Calculated properties

[HSE06] ordered Hf₀.₅Zr₀.₅O₂ [Pc], La atom occupying a Zr lattice site, polar orthorhombic phase, Hf and Zr in alternate (001) planes, charge 0, spin 1/2, about C1 symmetry, nucleus: Zr with 7 O at 2.02 to 2.28 Å, 2.12 Å from the atom with the most spin (remark: a lower, rearranged state exists; the isotropic part lacks core polarization): b(⁹¹Zr) (axial hf coupling, A∥ = a + 2b) = -0.81 MHz
[PBEsol on HSE06 geometries] monoclinic ZrO2 [P21/c], vacancy of O next to a vacancy of Zr, charge -1, spin 1/2, on the O site with 3 Zr at a mean 2.09 Å, about C1 symmetry, nucleus: Zr with 7 O at 2.06 to 2.26 Å, 2.22 Å from the atom with the most spin (remark: this charge is never the stable one; the isotropic part lacks core polarization): b(⁹¹Zr) (axial hf coupling, A∥ = a + 2b) = 0.21 MHz